First-principles data

[LC-ωPBE-D3(BJ)/SMD//B3LYP-D4] aqueous process that converts H2O2 + Y(OH)2(OHf(OH)3)(H2O) to Hf(OH)3(OOH) + Y(OH)3(H2O), 1 M undissociated species in pure water, implicit solvent only (remark: checked against only a few measurements): Gibbs free energy of reaction at 25 °C = 13.3 kJ/mol
[ωB97M-V/C-PCM//B3LYP-D4] aqueous reaction H3PO4 + In(OH)2(NHInCl2(H2O))(H2O) → P(O)(OH)2(OInCl2(H2O)) + In(OH)2(NH2)(H2O), 1 M undissociated species in pure water, implicit solvent only (remark: checked against only a few measurements): Gibbs free energy of reaction at 25 °C = -28.6 kJ/mol
[DLPNO-CCSD(T)/CBS//B3LYP-D4 plus ωB97M-V/SMD solvation] aq. reaction producing Si(OH)(OCH3)(OSiH3)2 + H2SO4 from Si(OH)(CH3)(OSiH3)2 + S(O)2(OH)(OOH), 1 M undissociated species in pure water, implicit solvent only (remark: checked against only a few measurements): Gibbs free energy of reaction at 25 °C = -352.1 kJ/mol
[r2SCAN-D4/SMD//B3LYP-D4] aq. reaction producing H2O + Si(OH)(OOH)(OSiH3)2 from H2O2 + Si(OH)2(OSiH3)2, 1 M undissociated species in pure water, implicit solvent only (remark: checked against only a few measurements): Gibbs free energy of reaction at 25 °C = 23.4 kJ/mol
[r2SCAN-D4/SMD//B3LYP-D4] aq. reaction producing HCl + SiH(OH)2(OGeH3) from HOCl + SiH(OH)2(GeH3), 1 M undissociated species in pure water, implicit solvent only (remark: checked against only a few measurements): Gibbs free energy of reaction at 25 °C = -384.4 kJ/mol
[r2SCAN-D4/SMD//B3LYP-D4] aq. reaction producing H2O + GeHF(SiH3)2 from HF + GeH(OH)(SiH3)2, 1 M undissociated species in pure water, implicit solvent only (remark: checked against only a few measurements; the continuum hydrates HF too weakly): Gibbs free energy of reaction at 25 °C = -31.7 kJ/mol
[ωB97M-V/C-PCM//B3LYP-D4] aq. reaction producing SiF(CH3)2(CH2Cl) + SiH3(OH) from Si(CH3)2(CH2Cl)(OSiH3) + HF, 1 M undissociated species in pure water, implicit solvent only (remark: checked against only a few measurements): Gibbs free energy of reaction at 25 °C = -27.6 kJ/mol
[ωB97M-V/C-PCM//B3LYP-D4] formation of ZrF3(OOH) and Si(OH)4 from H2O2 and ZrF3(OSi(OH)3) in an aqueous medium, 1 M undissociated species in pure water, implicit solvent only (remark: checked against only a few measurements): Gibbs free energy of reaction at 25 °C = -0.7 kJ/mol
[LC-ωPBE-D3(BJ)/SMD//B3LYP-D4] aqueous process that converts HF + Al(OH)2(NHAlF(OH)(H2O))(H2O) to Al(OH)2(NH2)(H2O) + AlF2(OH)(H2O), 1 M undissociated species in pure water, implicit solvent only (remark: checked against only a few measurements; the continuum hydrates HF too weakly): Gibbs free energy of reaction at 25 °C = -84.1 kJ/mol
[PBE0-D3(BJ)/SMD//B3LYP-D4] aq. reaction producing NH3 + P(O)(OH)2(OHfF3) from H3PO4 + HfF3(NH2), 1 M undissociated species in pure water, implicit solvent only (remark: checked against only a few measurements): Gibbs free energy of reaction at 25 °C = -78.2 kJ/mol
[LC-ωPBE-D3(BJ)/SMD//B3LYP-D4] the aqueous reaction SiH2F(SiH3) + H2O2 → H2O + SiHF(OH)(SiH3), undissociated molecules at 1 mol/L in pure water, no explicit solvent (remark: checked against only a few measurements): Gibbs free energy of reaction at 25 °C = -438.8 kJ/mol
[r2SCAN-D4/SMD//B3LYP-D4] the aqueous reaction H15FSi10 (SMILES F[Si]12[SiH2][SiH]3[SiH2][SiH]([SiH2][SiH]([SiH2]3)[SiH2]1)[SiH2]2) + S(O)2(OH)(OOH) → H15FOSi10 (SMILES F[Si]12O[SiH2][SiH]3[SiH2][SiH]([SiH2][SiH]([SiH2]3)[SiH2]1)[SiH2]2) + H2SO4, undissociated molecules at 1 mol/L in pure water, no explicit solvent (remark: checked against only a few measurements): Gibbs free energy of reaction at 25 °C = -503.4 kJ/mol